Simulation summary

formula  case  functional  result
transition state for the gas-phase silylation reaction WOCl<sub>4</sub> + Si<sub>2</sub>Cl<sub>6</sub> → WO(SiCl<sub>3</sub>)Cl<sub>3</sub> + SiCl<sub>4</sub>  on the singlet potential energy surface  ωB97X-D3(BJ)  imag. freq. (abs. value) 164 cm⁻¹; W–Cl distance for the extra bond between the two reactants 2.73 Å; Mayer bond index of the additional W–Cl bond joining the two reactants 0.37; sum of Hirshfeld charges on the atoms of the first reactant 0.23 e
transition state of the gas-phase protolysis Ti(N(CH3)2)2Cl2 + N2H4 → Ti(N(CH3)2)2(NH2NH)Cl + HCl  step 1 of the 2-step singlet mechanism  ωB97X-D3(BJ)  imag. freq. (abs. value) 72 cm⁻¹; Cl–H distance for the extra bond between the two reactants 2.11 Å; Mayer bond index of the additional Cl–H bond joining the two reactants 0.20; sum of Hirshfeld charges on the atoms of the first reactant -0.35 e
TS1 structure for attack of H<sub>3</sub>PO<sub>4</sub> on AlF<sub>2</sub>(H<sub>2</sub>O)-OAl(OH)<sub>2</sub>(H<sub>2</sub>O) (a molecular model of Al<sub>2</sub>O<sub>3</sub>) leading to Al–O cleavage in water  3 further explicit waters, etchant at 1 mol/L, a path on which the metal first binds the new group; at this point: Al-O forms  B3LYP-D4/C-PCM  unsigned wavenumber of the imaginary mode 111 cm⁻¹
transition state of the gas-phase abstraction Nb((CH3)3CN)(N(CH3)2)3 + OH → Nb(CH3C(CH2)(CH3)N)(N(CH3)2)3 + H2O  along the doublet reaction coordinate  ωB97X-D3(BJ)  imag. freq. (abs. value) 1111 cm⁻¹; sum of Hirshfeld charges on the atoms of the first reactant 0.13 e; sum of atomic spin populations over the first reactant 0.40
the transition state of the gas-phase ligand exchange RuOF4 + Al(C2H5)3 → RuO(C2H5)F3 + Al(C2H5)2F  singlet path  ωB97X-V  imag. freq. (abs. value) 111 cm⁻¹; sum of Hirshfeld charges on the atoms of the first reactant 0.17 e
saddle point for the gas-phase W(NH<sub>2</sub>)<sub>3</sub>Br<sub>2</sub> + NH<sub>3</sub> → W(NH<sub>2</sub>)<sub>4</sub>Br + HBr protonolysis reaction  along the doublet reaction coordinate  ωB97X-D3(BJ)  imag. freq. (abs. value) 192 cm⁻¹; sum of Hirshfeld charges on the atoms of the first reactant -0.07 e; sum of atomic spin populations over the first reactant 0.98
saddle point for the gas-phase Zn(C<sub>2</sub>H<sub>5</sub>)(OH) + H<sub>2</sub>O → Zn(OH)<sub>2</sub> + C<sub>2</sub>H<sub>6</sub> protonolysis reaction  on the singlet potential energy surface  ωB97X-D3(BJ)  imag. freq. (abs. value) 1434 cm⁻¹; Zn–H distance for the extra bond between the two reactants 1.82 Å; Mayer bond index of the additional Zn–H bond joining the two reactants 0.14; sum of Hirshfeld charges on the atoms of the first reactant 0.12 e
transition state of the gas-phase protolysis Hf(N(CH3)2)3Cp + CH3OH → Hf(N(CH3)2)3(CH3O) + CpH  on the singlet potential energy surface  ωB97X-D3(BJ)  imag. freq. (abs. value) 1119 cm⁻¹; sum of Hirshfeld charges on the atoms of the first reactant 0.01 e
transition state of the gas-phase ligand exchange Sc(acac)3 + BH3 → ScH(acac)2 + BH2OC(CH3)(CHC(CH3)(O))  singlet path, step 2 of 2; acac: acetylacetonate  ωB97X-D3(BJ)  imag. freq. (abs. value) 517 cm⁻¹; Sc–B distance for the extra bond between the two reactants 2.91 Å; Mayer bond index of the additional Sc–B bond joining the two reactants 0.15; sum of Hirshfeld charges on the atoms of the first reactant 0.26 e
saddle point for the gas-phase SiH<sub>3</sub>N(CH<sub>3</sub>)<sub>2</sub> + H<sub>2</sub>O<sub>2</sub> → SiH<sub>3</sub>OOH + HN(CH<sub>3</sub>)<sub>2</sub> protonolysis reaction  on the singlet potential energy surface  ωB97X-D3(BJ)  imag. freq. (abs. value) 980 cm⁻¹; sum of Hirshfeld charges on the atoms of the first reactant 0.17 e
transition state of the gas-phase abstraction Nb((CH3)3CN)(N(CH3)2)3 + CH3 → Nb((CH3)3CN)(CH3NCH2)(N(CH3)2)2 + CH4  along the doublet reaction coordinate  ωB97X-D3(BJ)  imag. freq. (abs. value) 1466 cm⁻¹; sum of Hirshfeld charges on the atoms of the first reactant 0.05 e; sum of atomic spin populations over the first reactant 0.44
saddle point of the gas-phase RhF<sub>6</sub> + HN(CH<sub>3</sub>)<sub>2</sub> → Rh(N(CH<sub>3</sub>)<sub>2</sub>)F<sub>5</sub> + HF protolysis step  on the quartet potential energy surface  ωB97X-D3(BJ)  imag. freq. (abs. value) 197 cm⁻¹; sum of Hirshfeld charges on the atoms of the first reactant -0.36 e; sum of atomic spin populations over the first reactant 2.06
transition state of the gas-phase protolysis MoCp2Cl2 + HCOOH → Mo(HCOO)CpCl2 + CpH  on the singlet potential energy surface  ωB97X-D3(BJ)  imag. freq. (abs. value) 1187 cm⁻¹; sum of Hirshfeld charges on the atoms of the first reactant 0.10 e
first transition state in the aqueous cleavage of the Hf-O bond of Hf(OH)3-OZr(OH)3 (a cluster model of doped or mixed HfO2) by H2O2 (keeping its O-O bond)  3 further explicit waters, etchant at 1 mol/L, a path on which the metal first binds the new group; at this point: Hf-O forms  B3LYP-D4/C-PCM  unsigned wavenumber of the imaginary mode 87 cm⁻¹; internuclear distance of the nascent Hf–O bond 3.007 Å; angle of the bond being formed to the leaving-group bond 70 deg
the transition state of the gas-phase protolysis Ir(MeCp)(cod) + N2H4 → Ir(NH2NH)(cod) + MeCpH  singlet path; MeCpH: 1-methylcyclopentadiene, cod: 1,5-cyclooctadiene  ωB97X-D3(BJ)  imag. freq. (abs. value) 637 cm⁻¹; sum of Hirshfeld charges on the atoms of the first reactant 0.06 e
the transition state of the gas-phase reaction Ru(cyclo[CHCHCHCHN])(EtCp) + Si(OH)3(Si(OH)3) → Ru(cyclo[CHCHCHCHN])(Si(OH)3) + Si(OH)3(cyclo[C(CH2CH3)CHCHCHCH])  singlet path, step 2 of 2; second reactant: a molecular model of an oxygen vacancy, which is an Si-Si bond; surface modeled: silica  ωB97X-D3(BJ)  imag. freq. (abs. value) 72 cm⁻¹; Ru–Si distance for the extra bond between the two reactants 2.95 Å; Mayer bond index of the additional Ru–Si bond joining the two reactants 0.14; sum of Hirshfeld charges on the atoms of the first reactant 0.16 e